DFT results

r2SCAN predicts that monoclinic Cl₂F₄GaTl (space group C2/m) has an avg. NN distance (F) of 1.861 Å and an avg. NN distance (Cl) of 2.403 Å.